First-principles data

Q: What does transition-state theory on optB88-vdW//r²SCAN+rVV10 give for the reaction HfCp(NMe2)3 → C11H22HfN3* + H* (by C-H scission; HfCp(NMe2)3 = (cyclopentadienyl)tris(dimethylamido)hafnium) at a full inhibitor layer of bis(dimethylamino)dimethylsilane (bound by SiMe2(NMe2)2 → SiC6H17N2* + ½ H2; 1.9 per nm²) on bare Ru(0001) (1.57 nm² cell, gas at 10 Pa) (remark: not checked against measurements; an unconfirmed saddle; assumes that the H is carried off; the inhibitors move aside, over an unknown barrier; with estimated vibrations)?
A: The common logarithm of the net per-site reaction rate in s⁻¹ at 150 °C, competition from other reactions ignored is -8.8, the common logarithm of the net per-site reaction rate in s⁻¹ at 250 °C, competition from other reactions ignored is -8.4 and the common logarithm of the net per-site reaction rate in s⁻¹ at 350 °C, competition from other reactions ignored is -8.2.

Q: What does harmonic transition-state theory on r²SCAN+rVV10//rev-vdW-DF2 give for the reaction cyclo[CH(Si)CHCHCHCH]* → (Cp)* + Si* on Si-terminated NiSi2(111) (remark: the same calculation in rev-vdW-DF2 missed its lab check on barriers)?
A: The log10 of the forward rate constant in s⁻¹ at 200 °C is 3.1, the log10 of the forward rate constant in s⁻¹ at 300 °C is 5.1, the log10 of the forward rate constant in s⁻¹ at 400 °C is 6.5 and the log10 k_b (s⁻¹ per site, unit coverages) at 300 °C is 3.0.

Q: What does r2SCAN give for a Ga atom (with a share of the trapped electrons; neighbours O at 1.84, 1.88 and 1.89 Å; nearest metal Zn at 2.56 Å; 1.67 Å from the defect) at an O vacancy holding one H (charge -1; as H on metal; the missing O was bonded to 1 Ga and 2 Zn; nearest metals Zn at 1.3 Å, Zn at 1.6 Å, Ga at 1.7 Å, In at 3.1 Å and Zn at 3.5 Å) in low-density a-InGaZnO4 model with ρ = 5.24 g·cm⁻³ (remark: a learned potential made the glass; metals trap two of the electrons, and in HSE06 such forms are almost never as stable as charge +1)?
A: The sphere-projected s population difference for the same atom (defective minus defect-free) is 0.06.

Task: estimate the transition-state theory on optB88-vdW//r²SCAN+rVV10 result for the reaction Mo(cht)(CO)3 → C10H7MoO3* + H* (by C-H scission; Mo(cht)(CO)3 = tricarbonyl(cycloheptatriene)molybdenum) at a full inhibitor layer of bis(dimethylamino)dimethylsilane (bound by SiMe2(NMe2)2 → SiC4H12N* + C2H6N*; 1.3 per nm²) on bare W(110) slab (1.48 nm² slab cell, gas phase at 10 Pa) (remark: not checked against measurements; from a constrained structure, not a true saddle; the inhibitors move aside, over an unknown barrier; the top may be a constrained point on the way into the layer; with estimated vibrations).
Answer: common logarithm of the net per-site reaction rate in s⁻¹ at 150 °C, competition from other reactions ignored -13.7, common logarithm of the net per-site reaction rate in s⁻¹ at 250 °C, competition from other reactions ignored -12.1 and common logarithm of the net per-site reaction rate in s⁻¹ at 350 °C, competition from other reactions ignored -10.9

Q: What does HSE06 on r²SCAN geometries give for the full 60° dislocation in zinc telluride (F-43m) (Burgers vector 1/2⟨110⟩, line along ⟨110⟩, glide plane (111), core structure: glide set, with a 5/7 ring and a single period, dipole array with cores 21 Å apart) (remark: the same calculation in r2SCAN missed its lab check; the cell has little or no gap, so it may not be converged; depends a little on where the elastic correction puts the line; the structures' cores lie at unlike spacings)?
A: The average excess core energy per unit length of the Te and Zn cores over the most stable r2SCAN structure is 0.084 eV/Å.

Q: What does r²SCAN + Boltzmann transport with electron-phonon scattering give for molybdenum nickel boride (Immm) (axes labelled in order of increasing length, a to c) (remark: this method missed its lab check)?
A: The phonon-limited electrical resistivity along a at 295 K is 25.0 μΩ-cm, the b-axis phonon-limited resistivity at 295 K is 21.4 μΩ-cm, the ρ_ph along the c axis at 295 K is 25.0 μΩ-cm, the electron-phonon resistivity ρ_e-ph at 295 K (inverse of the orientationally averaged conductivity) is 23.7 μΩ-cm and the electron mean free path at 295 K, ρλ/ρ_ph is 7.16 nm.

Q: What does harmonic transition-state theory on rev-vdW-DF2 give for the reaction Mo(OH)Cl4* → MoCl4* + OH* on Si-terminated Mo3Si(110) (remark: this method missed its lab check on barriers)?
A: The log10 of the forward rate constant in s⁻¹ at 200 °C is 10.3, the log10 of the forward rate constant in s⁻¹ at 300 °C is 10.8, the log10 of the forward rate constant in s⁻¹ at 400 °C is 11.1 and the log10 k_b (s⁻¹ per site, unit coverages) at 300 °C is 8.4.

Task: estimate the HSE06 ΔSCF on r²SCAN+rVV10 geometries result for an O atom (bonded to H and C) of gaseous 2,2,2-trifluoroethanol (CF3CH2OH) (isolated molecule).
Answer: O 1s core-electron binding energy (CEBE) relative to vacuum after calibration to a single measured line 539.89 eV and O 1s core-level shift with respect to O bound to 2 H atoms in gaseous H2O -0.01 eV